We ran r²SCAN on MnCoAl2 (P4/mmm) (on the lattice of MnCoZn2) and found that its density of states within about 0.2 eV of the Fermi level is 0.639 states/eV per atom, its mean Fermi velocity is 4.220 10⁵ m/s, its spin polarisation near the Fermi level is -53.38 % and its largest spin moment on one atom is 3.212 μB.

We ran GGA-PBEsol on Sc<sub>5</sub>Ag<sub>4</sub>Al (P4/mmm, No. 123) and found that its density of states within about 0.2 eV of the Fermi level is 0.783 states/eV per atom, its shear modulus (Hill average) is 34.96 GPa, its Young's modulus (Hill average) is 92.82 GPa, its elastic constant C11 is 112.7 GPa, its elastic constant C12 is 75.94 GPa and its elastic constant C13 is 79.21 GPa.

When Nb5Ru (Cmmm) (+3% shear strain between [001] and [100]) is calculated with r²SCAN, the density of states within about 0.2 eV of the Fermi level is 0.743 states/eV per atom, the energy relative to the unstrained cell is 2.236 meV/atom and the shear stress is 1.275 GPa.

When Sc<sub>4</sub>Pt<sub>2</sub>CoNi (R-3m, No. 166) (pressurized to 8 GPa) is calculated with r²SCAN, the density of states within about 0.2 eV of the Fermi level is 0.581 states/eV per atom.

We ran HISS on Au<sub>3</sub>Cu<sub>7</sub> (C2/m, No. 12) (uniaxial strain ∥ [100]: +2.4%) and found that its density of states within about 0.2 eV of the Fermi level is 0.206 states/eV per atom.

We ran DFT-LDA on Co<sub>2</sub>Pt (P-3m1, No. 164) and found that its density of states within about 0.2 eV of the Fermi level is 0.860 states/eV per atom, its mean Fermi velocity is 4.024 10⁵ m/s, its spin polarisation near the Fermi level is -57.36 % and its largest spin moment on one atom is 1.737 μB.

When Eu<sub>3</sub>SnZnTe<sub>5</sub> (R3m, No. 160) is calculated with GGA-PBEsol (remark: doubtful), the density of states within about 0.2 eV of the Fermi level is 1.325 states/eV per atom.

When ordered Ga<sub>2</sub>S<sub>2</sub>Se<sub>0.5</sub>Te<sub>0.5</sub> (C2/m, No. 12) is calculated with GGA-PBEsol, the density of states within about 0.2 eV of the Fermi level is 0.425 states/eV per atom.

We ran WC on MnCo (Pm-3m, No. 221) and found that its density of states within about 0.2 eV of the Fermi level is 0.845 states/eV per atom, its mean Fermi velocity is 3.366 10⁵ m/s, its spin polarisation near the Fermi level is 82.42 % and its largest spin moment on one atom is 2.691 μB.

We ran HSE on CaPtAl<sub>2</sub> (Cmcm, No. 63) (in the unit cell of BaPtAl<sub>2</sub>) and found that its density of states within about 0.2 eV of the Fermi level is 0.406 states/eV per atom.

We ran SOGGA11 on CeRhIn (P-62m) (-0.75% biaxial strain in the (0001) plane) and found that its density of states within about 0.2 eV of the Fermi level is 1.509 states/eV per atom, its energy relative to the unstrained cell is 1.209 meV/atom and its mean in-plane stress, positive in tension is -0.714 GPa.

When Cu<sub>2</sub>Ag (I4/mmm, No. 139) is calculated with vdW-DF2, the density of states within about 0.2 eV of the Fermi level is 0.267 states/eV per atom and the mean Fermi velocity is 10.86 10⁵ m/s.

We ran rev-vdW-DF2 on In<sub>2</sub>GaAs<sub>3</sub> (I4/mmm, No. 139) and found that its density of states within about 0.2 eV of the Fermi level is 0.548 states/eV per atom.

We ran HSE on WAu<sub>4</sub> (I4/m, No. 87) and found that its density of states within about 0.2 eV of the Fermi level is 0.699 states/eV per atom, its shear modulus (Hill average) is 35.75 GPa, its Young's modulus (Hill average) is 100.9 GPa, its elastic constant C11 is 239.2 GPa, its elastic constant C12 is 170.8 GPa and its elastic constant C13 is 166.6 GPa.

When BeCdPb<sub>2</sub>As<sub>4</sub> (I-4, No. 82) (uniaxial strain ∥ [110]: -1.2%) is calculated with GGA-PBEsol, the density of states within about 0.2 eV of the Fermi level is 0.086 states/eV per atom, the energy relative to the unstrained cell is 0.837 meV/atom and the uniaxial stress, positive in tension is -0.838 GPa.

We ran vdW-DF2 on Ni<sub>3</sub>Te<sub>4</sub> (R-3m, No. 166) (in the unit cell of Ni<sub>3</sub>Se<sub>4</sub>) and found that its density of states within about 0.2 eV of the Fermi level is 0.525 states/eV per atom.

When SnPt<sub>2</sub>S<sub>2</sub>Se<sub>4</sub> (P3m1, No. 156) is calculated with r²SCAN+D3(BJ), the density of states within about 0.2 eV of the Fermi level is 0.090 states/eV per atom.

We ran rev-vdW-DF2 on Ge<sub>3</sub>S<sub>4</sub>Te<sub>2</sub> (P3m1, No. 156) and found that its density of states within about 0.2 eV of the Fermi level is 0.452 states/eV per atom.

We ran WC on LaSe<sub>2</sub> (P4/nmm, No. 129) and found that its density of states within about 0.2 eV of the Fermi level is 0.178 states/eV per atom.

When CdI2-type TiTe<sub>2</sub> (biaxial ε<sub>∥</sub> = -3%, (11-20) plane) is calculated with DFT-LDA, the density of states within about 0.2 eV of the Fermi level is 0.502 states/eV per atom and the mean Fermi velocity is 4.148 10⁵ m/s.

When Ta<sub>2</sub>Zn (Fmmm, No. 69) is calculated with r²SCAN, the density of states within about 0.2 eV of the Fermi level is 0.693 states/eV per atom and the mean Fermi velocity is 4.669 10⁵ m/s.

When MgTiCdGa (Pmmm, No. 47) (biaxial ε<sub>∥</sub> = -1%, (010) plane) is calculated with GGA-PBEsol, the density of states within about 0.2 eV of the Fermi level is 0.480 states/eV per atom, the mean Fermi velocity is 4.222 10⁵ m/s, the energy relative to the unstrained cell is 2.126 meV/atom and the mean in-plane stress, positive in tension is -1.739 GPa.

When Ti<sub>2</sub>GaC (R3m, No. 160) (uniaxial strain ∥ [1-100]: -1%) is calculated with r²SCAN, the density of states within about 0.2 eV of the Fermi level is 0.294 states/eV per atom, the mean Fermi velocity is 4.726 10⁵ m/s, the energy relative to the unstrained cell is 1.297 meV/atom and the uniaxial stress, positive in tension is -3.042 GPa.

We ran optB88-vdW on ReTe2 (P-6m2) and found that its density of states within about 0.2 eV of the Fermi level is 0.799 states/eV per atom.

When Be<sub>2</sub>Ge (Fm-3m, No. 225) is calculated with rSCAN, the density of states within about 0.2 eV of the Fermi level is 0.073 states/eV per atom.

When Sc<sub>2</sub>TiO (P6<sub>3</sub>/mmc, No. 194) is calculated with HSE, the density of states within about 0.2 eV of the Fermi level is 0.549 states/eV per atom.

We ran HISS on Pd<sub>3</sub>Co<sub>2</sub>AgIn<sub>2</sub> (R3m, No. 160) and found that its density of states within about 0.2 eV of the Fermi level is 0.272 states/eV per atom, its spin polarisation near the Fermi level is -14.17 % and its largest spin moment on one atom is 2.651 μB.

We ran rSCAN on TiTa3CN3 (P3m1) and found that its density of states within about 0.2 eV of the Fermi level is 0.404 states/eV per atom.

When Si-V is calculated with SOGGA, the density of states within about 0.2 eV of the Fermi level is 0.372 states/eV per atom and the mean Fermi velocity is 14.38 10⁵ m/s.

When Li4IrAuIn2 (P-6m2) is calculated with r²SCAN+SOC (remark: doubtful), the density of states within about 0.2 eV of the Fermi level is 0.372 states/eV per atom.

When V<sub>6</sub>MoFe (Pm-3, No. 200) is calculated with DFT-LDA, the density of states within about 0.2 eV of the Fermi level is 1.069 states/eV per atom.

We ran AM05 on Sr2Ni3ZnGa4 (P-4m2) and found that its density of states within about 0.2 eV of the Fermi level is 0.662 states/eV per atom.